Gd1 O2 Sc1 (R-3m, rhombohedral), external pressure of 4 GPa; PBEsol; volume change: -3.212 %
As1 In4 P3 (Pm-3m, cubic); GFN1-xTB (tight binding); B0: 97 GPa
In4As2PSb (I-4), -1% biaxial strain in the (001) plane; r2SCAN; atomic volume: 29 A^3/atom
Ca1 Se3 (Pc, monoclinic); PET-OMAD-S (machine-learned potential); E_form: -0.9 eV/atom
Bi1 Cl6 Li2 Na1 (R3, rhombohedral); HSE06; calculated energy band gap: 4.9 eV
Cd1 Ga2 O6 Sn1 (P-3m1, trigonal); rVV10; lowest optical-branch frequency at the BZ center (negative for an imaginary mode): 54.67 cm-1
Mg2 N2 Ni1 (C2/m, monoclinic), (001) biaxial strain, ε = +1.5%; r²SCAN+rVV10; near-Fermi-level density of states (DOS, window half-width ≈ 0.2 eV): 0.138 states/eV per atom; ΔE vs. the undeformed cell: 4.221 meV/atom; average in-plane stress (σxx + σyy)/2 (tensile > 0): 3.735 GPa
Ga1 In1 S1 Te3 Zn1 (P1, triclinic); r2SCAN; CBM effective mass: 0.24 m0
Ag1 Cs1 K1 Sb1 (P2_1/m, monoclinic), (001) biaxial strain, ε = -3.6%; HSE06; cell length a: 6.362 Å; length of lattice vector b: 6.258 Å; lattice constant c: 7.904 Å; ρ_calc: 4.408 g/cm^3; mean nearest-neighbour distance: 3.184 Å; shortest Cs–neighbor distance in the first coordination shell: 3.742 Å
Al5 Ir1 (Pmmm, orthorhombic), +2.4% biaxial (010) strain at constant perpendicular cell length; r2SCAN (remark: without LO-TO splitting); highest optical phonon frequency at Γ: 390 cm-1
ZnAl2O4 spinel (Fd-3m), -2.25% uniaxial strain along [110]; PET-OMAD-S (machine-learned potential); lowest optical-branch frequency at the BZ center (negative for an imaginary mode): 181.4 cm-1
Ge7 Si3 (R3m, rhombohedral); PBEsol; E_form: 0.0 eV/atom